Calculated properties

We ran LDA on polar o-Hf0.25Zr0.75O2 with 12.5% of the cations replaced by La and 3.12% of the O sites left vacant as compensation (stress-free, one quasi-random Zr21Hf7La4O62 cell) (remark: not checked against measurements; the polar phase is strongly distorted) and found that its mean optical permittivity is 5.31. We ran PBEsol on tetragonal (P42/nmc) HfO2 with Be on 3.12% of the cation sites and compensating vacancies on 1.56% of the O sites (clamped to the polar phase's (111) plane at -2% biaxial strain, in its own lowest orientation, one quasi-random Hf31BeO63 cell) (remark: not checked against measurements; the tetragonal cell is distorted, and is tetragonal only on average) and found that its mean optical permittivity is 5.06. When polar orthorhombic (Pca21) ZrO2 with Sc on 12.5% of the cation sites and compensating vacancies on 3.12% of the O sites ((001) film at -2% biaxial strain, one quasi-random Zr28Sc4O62 cell) is calculated with r²SCAN+rVV10 (remark: not checked against measurements; the polar phase is strongly distorted), the mean optical permittivity is 4.96. When Ge- and Sn-codoped o-ZrO2 (Pca2₁), Ge at 3.12% and Sn at 3.12% of the cation sublattice (stress-free, one quasi-random Zr30GeSnO64 cell) is calculated with PBEsol (remark: not checked against measurements), the mean optical permittivity is 5.48. We ran HSE06 on polar o-Hf0.25Zr0.75O2 with 6.25% of the cations replaced by Gd and 1.56% of the O sites left vacant as compensation (stress-free, one quasi-random Zr23Hf7Gd2O63 cell) (remark: not checked against measurements) and found that its mean optical permittivity is 4.56. When HfO2:Al,Sc (P21/c monoclinic), Al on 3.12% and Sc on 3.12% of cation sites, compensating vacancies on 1.56% of O sites (stress-free, one quasi-random Hf30AlScO63 cell) is calculated with HSE06 (remark: not checked against measurements), the mean optical permittivity is 4.21.